[ωB97M-V//ωB97X-D3(BJ)] gas-phase dissociation SnMe(OH) → SnMe + OH (remark: not checked against measurements): dissociation energy at 0 K = 3.91 eV
[rev-vdW-DF2] (0001)-oriented β-Si3N4 with 6.0 NH2 and 6.0 NH surface species per nm², band of the antisymmetric C-H stretch of CH3 bonded to N (the lower in wavenumber of 2 such; 3 modes per cell) at the reacting site after the step N-H* + Hf(NMe2)4 → N-Hf(NMe2)3* + HNMe2, 1.5 nm² cell (remark: the product may have lower forms): average length of the bonds undergoing the stretching vibration = 1.113 Å
[ωB97M-V//PBE0-D3(BJ)] the gas-phase reaction Ru(thd)3 → Ru(thd)2 + thd, thd: 2,2,6,6-tetramethyl-3,5-heptanedionato (remark: not checked against measurements): reaction enthalpy for bond cleavage at 298 K = 347.4 kJ/mol, reaction Gibbs free energy at 298 K and 1 bar = 273 kJ/mol, reaction Gibbs free energy at 500 K and 1 bar = 221 kJ/mol, reaction Gibbs free energy at 700 K and 1 bar = 170 kJ/mol
[ωB97M-V/SMD//B3LYP-D4] the intermediate in the aqueous cleavage of the Si-C bond of Si(OH)3-CH2NH2 (a cluster model of a low-k film, as made or after a plasma) by water, 3 further explicit waters, in pure water, associative path; at this point: adduct: Si-C WBO (bond to leaving group) = 0.68, intrinsic atomic orbital partial charge on the central silicon atom = 1.77 e, IAO partial charge of the leaving carbon atom = -0.58 e
[r²SCAN+rVV10] monoclinic (P21/c) Hf0.5Zr0.5O2 with Al on 6.25% of the cation sites and compensating vacancies on 1.56% of the O sites, clamped to the polar phase's (001) plane at +1% biaxial strain, in its own lowest orientation, one quasi-random Hf15Zr15Al2O63 cell (remark: not checked against measurements): calculated VBM–CBM gap (counting any defect levels) = 4.29 eV
[DD-PBE0] N_O in amorphous In-Zn oxide (In:Zn = 1:5), at an O site originally bonded to Zn at 2.02 Å, Zn at 2.04 Å, Zn at 2.05 Å, In at 2.30 Å (remark: a learned potential made the glass; not checked against measurements, and a related check on crystals missed; a single hole may be bound too weakly; one site in one model): effective electron correlation energy (U) = -0.56 eV
[optB88-vdW//r²SCAN+rVV10] hydroxylated monoclinic ZrO2(-111), with 4.5 bridging OH per nm², reaction O-H* + Ru(tmm)(CO)3 → O-Ru(CO)3(tmm·H)* (Ru(tmm)(CO)3 = tricarbonyl(trimethylenemethane)ruthenium) at a full inhibitor layer of butanal (bound by butanal + H* → C4H9O*; 3.0 per nm²), less one molecule per cell,, 1.33 nm² cell (remark: not checked against measurements): reaction energy with the products still adsorbed, referenced to the separated reactants = -0.70 eV
[transition-state theory on HSE06-D3(BJ)//r²SCAN+rVV10] 4H-SiC(0001) surface with one OH group bonded to each topmost Si, reaction Mo(CO)6 → Mo(CO)5* + CO, 0.98 nm² cell, gas at 10 Pa (remark: r2SCAN+rVV10 missed its lab check on sticking probabilities; on the hexagonally stacked one of this polytype's two terraces): activation energy of the reaction from the adsorbed state, from the local Arrhenius slope at 250 °C = 1.43 eV, log10(k/s⁻¹) from the adsorbed state at 250 °C = -0.5, decadic logarithm of the reverse reaction rate constant, k in s⁻¹, at 250 °C = 6.7, log10 of the reactive sticking probability at 250 °C = -13.9